Simulation summary

r²SCAN gives SbB₂O₄F (P3₂) an electron Fröhlich coupling constant of 5.04, a stabilisation energy of the electron polaron of 323 meV, an electron polaron effective mass of 8.0 m_e, a Fröhlich electron-phonon coupling parameter for holes of 5.04, a h⁺ polaron binding energy of 324 meV and an average energy of the polar longitudinal-optic modes of 60 meV.
r²SCAN gives Y₂Ge₂O₇ (C2/m) a ΔE_f of -2.83 eV per atom.